m-HfO2, Ni interstitial defect, N↑ − N↓ equivalent to 1 μB at q = +1 and 0 μB at q = 0 by DD-r2SCAN (remark: a lower electronic state was found; one vibration describes it poorly; such barriers missed their lab check, and real ones can be far lower) -> classical thermal barrier for electron capture from the 1D configuration-coordinate model, starting charge state +1 0.25 eV, Marcus barrier for conduction-band electron capture by the +1 charge state 0.06 eV
beta-Si3N4 (P63/m), C on N's site next to a vacancy of N, on the N site with 3 Si neighbours at a mean 1.74 Å and the N site with 3 Si neighbours at a mean 1.74 Å, net spin 1 μB at charge -1 and 0 μB at charge -2, in a metastable form at charge -1 by DD-r2SCAN (remark: the pair isn't bound at some charges; such barriers missed their lab check, and real ones can be far lower) -> classical thermal barrier for electron capture from the 1D configuration-coordinate model, starting charge state -1 1.00 eV, Marcus barrier for conduction-band electron capture by the -1 charge state 0.68 eV, non-radiative hole-capture barrier by Marcus theory, starting from charge state -2 2.48 eV